According to r2SCAN, Sr2Au3Ga [Fmmm] has an interband ε2 (3 eV) of 3.8 and an interband ε2 (5 eV) of 5.5.